Computed values

Crystal & System & Functional & Remark & Result \\
\hline
additional C atom in a-Ta36Si14N50 & in one cell, at the most stable site, with nearby atoms Si 1.94, Si 1.95, Ta 2.12, Ta 2.15, Ta 2.47 Å away & DFT (r2SCAN) & a learned potential made the glass & wavenumber of the lowest of three localised carbon modes in a rigid host 423 cm⁻¹; C local vibrational mode (LVM) frequency (middle of three, fixed host) 669 cm⁻¹; vibration frequency of the stiffest of the three carbon modes in a static host 699 cm⁻¹ \\
C incorporated interstitially just under the mixed Al–Co termination of CoAl(110) & 1.5 carbon atoms per nm², in the most stable of the sites lying 2.15 to 4.3 Å under the surface & rev-vdW-DF2 & a whole plane shifted sideways, so it may depend on the slab's size & wavenumber ν̃ of the lowest of three localised carbon vibrations in a static lattice 581 cm⁻¹; median of the three carbon vibration frequencies in the rigid-lattice approximation 601 cm⁻¹; highest of three vibrational eigenfrequencies with only the C atom free to move 819 cm⁻¹ \\
adatom of carbon on the (100)-oriented palladium surface & C at 1.6 at./nm², strongest binding site & rev-vdW-DF2 & - & wavenumber ν̃ of the lowest of three localised carbon vibrations in a static lattice 393 cm⁻¹; median of the three carbon vibration frequencies in the rigid-lattice approximation 531 cm⁻¹; highest of three vibrational eigenfrequencies with only the C atom free to move 533 cm⁻¹ \\
atomic C on the Si-terminated tetragonal WSi2(112) surface & C at 1.2 at./nm², strongest binding site & rev-vdW-DF2 & - & wavenumber ν̃ of the lowest of three localised carbon vibrations in a static lattice 443 cm⁻¹; median of the three carbon vibration frequencies in the rigid-lattice approximation 521 cm⁻¹; highest of three vibrational eigenfrequencies with only the C atom free to move 807 cm⁻¹ \\
C incorporated interstitially just under the mixed Al–Sc termination of Al3Sc(111) & 1.1 carbon atoms per nm², in the most stable of the sites lying 2.15 to 4.3 Å under the surface & rev-vdW-DF2 & run without spin, though it may be magnetic & wavenumber ν̃ of the lowest of three localised carbon vibrations in a static lattice 562 cm⁻¹; median of the three carbon vibration frequencies in the rigid-lattice approximation 568 cm⁻¹; highest of three vibrational eigenfrequencies with only the C atom free to move 581 cm⁻¹ \\
the transition state for diffusion of C into the Nb(110) surface & 1.6 C atoms/nm², between its most stable site on the surface and that up to 2.15 Å deep & rev-vdW-DF2 & - & C vib. freq. (fixed host, lower of 2 modes ⊥ to path) 491 cm⁻¹; upper transverse-mode frequency of carbon in the rigid-lattice approximation 569 cm⁻¹ \\
carbon interstitial in the subsurface region of Ir(100) & 1.7 C/nm², most stable site at depth ≤ 2.15 Å & rev-vdW-DF2 & the real surface reconstructs, unlike this one & wavenumber ν̃ of the lowest of three localised carbon vibrations in a static lattice 378 cm⁻¹; median of the three carbon vibration frequencies in the rigid-lattice approximation 449 cm⁻¹; highest of three vibrational eigenfrequencies with only the C atom free to move 757 cm⁻¹ \\
C* on Si-terminated PtSi(011) & axes b < a < c, 1.3 C atoms/nm², most stable site & rev-vdW-DF2 & - & wavenumber ν̃ of the lowest of three localised carbon vibrations in a static lattice 250 cm⁻¹; median of the three carbon vibration frequencies in the rigid-lattice approximation 406 cm⁻¹; highest of three vibrational eigenfrequencies with only the C atom free to move 806 cm⁻¹ \\
subsurface interstitial C under the Rh(100) surface & 1.7 C atoms/nm², most stable site 2.15 to 4.3 Å deep & rev-vdW-DF2 & - & wavenumber ν̃ of the lowest of three localised carbon vibrations in a static lattice 536 cm⁻¹; median of the three carbon vibration frequencies in the rigid-lattice approximation 569 cm⁻¹; highest of three vibrational eigenfrequencies with only the C atom free to move 574 cm⁻¹ \\
subsurface interstitial C under the Ru(0001) surface & 1.7 C atoms/nm², most stable site up to 2.15 Å deep & rev-vdW-DF2 & - & wavenumber ν̃ of the lowest of three localised carbon vibrations in a static lattice 525 cm⁻¹; median of the three carbon vibration frequencies in the rigid-lattice approximation 574 cm⁻¹; highest of three vibrational eigenfrequencies with only the C atom free to move 576 cm⁻¹ \\
subsurface interstitial C under the Si-terminated Mo3Si(110) surface & 1.5 C atoms/nm², most stable site 2.15 to 4.3 Å deep & rev-vdW-DF2 & - & wavenumber ν̃ of the lowest of three localised carbon vibrations in a static lattice 328 cm⁻¹; median of the three carbon vibration frequencies in the rigid-lattice approximation 404 cm⁻¹; highest of three vibrational eigenfrequencies with only the C atom free to move 951 cm⁻¹ \\
an extra C atom in amorphous Ta2N & in one cell, at the most stable site, with nearby atoms Ta 2.12, Ta 2.16, Ta 2.18, Ta 2.20, Ta 2.27, Ta 2.42 Å away & DFT (r2SCAN) & a learned potential made the glass & wavenumber of the lowest of three localised carbon modes in a rigid host 474 cm⁻¹; C local vibrational mode (LVM) frequency (middle of three, fixed host) 650 cm⁻¹; vibration frequency of the stiffest of the three carbon modes in a static host 692 cm⁻¹ \\